We ran hybrid DFT (HSE06) on the La_Ba defect in In3Pd4MgBa2 (No. 21) (1 of 6 replaced) and found that its substitution energy is -0.36 eV. We ran hybrid DFT (HSE06) on the Zr_Mo defect (site 2 of 2) in α-MoNiO4 (No. 12) (1 of 4 replaced) and found that its substitution energy is 0.17 eV. When the Ge_Ru defect in RuO2 (No. 136) (1 of 8 replaced) is calculated with optB88-vdW (remark: doubtful: it includes the strain energy of another functional's geometry), the substitution energy is -0.81 eV. When the Ge_Pt defect in In2Pt3 (No. 194) (1 of 24 replaced) is calculated with SevenNet-l3i5 (machine-learned potential), the substitution energy is 0.82 eV. We ran DFT (r2SCAN) on the Au_Ni defect in VNi2PO7 (No. 8) (1 of 6 replaced) and found that its substitution energy is 3.24 eV. When the H_O defect in tausonite (TiSrO3) (1 of 24 replaced) is calculated with DFT (r2SCAN), the substitution energy is 4.40 eV. We ran optB88-vdW on the Zn_Ta defect in TaTe4 (No. 15) (1 of 6 replaced) (remark: doubtful: it includes the strain energy of another functional's geometry) and found that its substitution energy is 1.72 eV. We ran DFT (PBEsol) on the Ag_Cu defect in Cu2SrO2 (No. 141) (1 of 12 replaced) and found that its substitution energy is 0.57 eV.